At the DFT (PBEsol) level, MgAg2SnTe4 (space group I-42m) shows a ΔEf of -0.26 eV atom⁻¹.
At the optB88-vdW level, Y2ScGaN (space group P4/mmm) shows a density of states N(E) averaged over approximately EF ± 0.2 eV of 0.447 states/eV per atom.